Computed values

adsorbate-free Ru(0001), surface Ru atom (bonded to 9 Ru, and to C of the adsorbate; level with the adsorbate-free surface's top heavy atom; one of 3 alike) beside reacted ZnMe2 (split into CH3Zn (on Ru) and CH3 (on Ru)), coverage 0.99 per nm²; PBEsol ΔSCF on r²SCAN+rVV10 geometries (remark: its lab check passed, but had no case like this; other products may be lower); core-level Ru 3d5/2 binding energy (from the Fermi level, calibrated to one measured line): 279.81 eV; core-level Ru 3d5/2 binding-energy shift (relative to the substrate's own line): -0.19 eV
clean RuAl(110), surface Ru atom (bonded to 6 Al and 4 Ru, and to Br of the adsorbate; 0.1 Å above the adsorbate-free surface's top heavy atom; one of 4 alike) beside intact adsorbed TiBr4, coverage 1.00 per nm²; PBEsol ΔSCF on r²SCAN+rVV10 geometries (remark: its lab check passed, but had no case like this; partly dissociated, with a bond stretched by over 18%; its calibration, in a metal, may not carry over; at best metastable, as a reacted form is lower); core-level Ru 3d5/2 binding energy (from the Fermi level, calibrated to one measured line): 278.67 eV